Task: estimate the DFT-LDA result for triclinic nickel gold tin antimonide (Ni3AuSn2Sb) (P1).
Answer: electronic density of states near the Fermi level (within about 0.4 eV) 0.508 states/eV per atom

Task: estimate the BEEF-vdW result for tetragonal vanadium nickel silicide (VNi4Si3) (P4/mmm).
Answer: electronic density of states near the Fermi level (within about 0.4 eV) 0.677 states/eV per atom

Q: What does DFT-LDA give for an aluminum-on-germanium substitution (AlGe) in tetragonal platinum germanide (Pt2Ge) (I4/mmm) (1 of 8 replaced)?
A: The electronic density of states near the Fermi level (within about 0.4 eV) is 0.291 states/eV per atom.

Q: What does HSE give for σ-nickel diphosphate(010) (film 9.8 angstroms in thickness) (remark: not the ground state)?
A: The ionisation energy is 8.2 eV.

Q: What does HSE give for a manganese-on-zirconium substitution (MnZr) (site 1 of 2) in orthorhombic zirconium niobium carbide (Zr3NbC4) (Cmmm) (1 of 12 replaced) (remark: doubtful: it includes the strain energy of another functional's geometry)?
A: The substitution energy E_sub is 4.4 eV.

Q: What does r²SCAN give for a zirconium-on-tantalum substitution (ZrTa) (site 2 of 3) in rhombohedral titanium tantalum carbide (TiTa5C3) (R3) (1 of 20 replaced)?
A: The substitution energy E_sub is 0.4 eV.

Task: estimate the AM05 result for a neutral vacant magnesium site (VMg) in tetragonal ordered Mg0.5Hg0.5Te (P-4m2) (32-atom supercell, elemental reference states) (remark: doubtful: it includes the strain energy of another functional's geometry).
Answer: E_form 3.1 eV

Task: estimate the r2SCAN+SOC result for a neutral vacant aluminum site (VAl) (next to 4 N) in monoclinic Al5N4As (Cm) (cell size N_atoms = 30).
Answer: electronic density of states near the Fermi level (within about 0.4 eV) 0.174 states/eV per atom

Task: estimate the SCAN+rVV10 result for neutral antisite aluminum on the zirconium sublattice (AlZr) in hexagonal intermetallic Zr2Ti3Al (P-62c) (36-atom supercell, elemental reference states) (remark: doubtful: it includes the strain energy of another functional's geometry).
Answer: E_form -0.1 eV

Q: What does HSE give for the (101) surface plane of tetragonal lanthanum gold oxide (LaAuO) (P4/nmm) (film 10.6 angstroms in thickness)?
A: The ionisation energy is 4.1 eV.

Q: What does r²SCAN give for a tantalum-on-molybdenum substitution (TaMo) in trigonal cesium scandium molybdate (P-3m1) (1 of 6 replaced)?
A: The lattice parameter along the a axis is 5.858 angstrom, the c-axis length is 8.071 angstrom, the avg. dopant–NN distance (4 neighbors) is 1.845 angstrom and the relative change in volume per atom is 0.633 %.

Task: estimate the GGA-PBEsol result for a silicon-on-aluminum substitution (SiAl) in trigonal rubidium lithium aluminum fluoride (Rb2LiAlF6) (P-3m1) (1 of 6 replaced).
Answer: substitution energy E_sub 4.8 eV

Task: estimate the r²SCAN result for a fluorine-on-oxygen substitution (FO) (6-fold site) in tetragonal barium europium tantalum oxide (Ba2EuTaO6) (I4/m) (1 of 18 replaced) (remark: doubtful: the run may have ended in a false, metastable or unconverged electronic or spin state).
Answer: electronic density of states near the Fermi level (within about 0.4 eV) 0.322 states/eV per atom and maximum site-projected spin moment 6.248 μB

Task: estimate the WC result for a gold-on-platinum substitution (AuPt) in hexagonal platinum boride (Pt2B) (P63/mmc) (1 of 16 replaced).
Answer: electronic density of states near the Fermi level (within about 0.4 eV) 0.474 states/eV per atom

Task: estimate the HSE result for a neutral vacant silver site (VAg) in monoclinic yttrium silver silicide (Y3Ag2Si4) (C2/m) (27-atom supercell, elemental reference states) (remark: doubtful: it includes the strain energy of another functional's geometry).
Answer: E_form 0.8 eV

Task: estimate the GGA-PBEsol result for a neutral vacant palladium site (VPd) (5-fold site) in tetragonal intermetallic Pd5Sn7 (I4mm) (cell size N_atoms = 36).
Answer: electronic density of states near the Fermi level (within about 0.4 eV) 0.375 states/eV per atom